silver gallium telluride (space group I-42d) by PBEsol+D3 => hole mass (harmonic mean over directions) 0.101 m_e
ordered AlSe0.5S0.5, atomically thin sheet by LDA => electron affinity 4.22 eV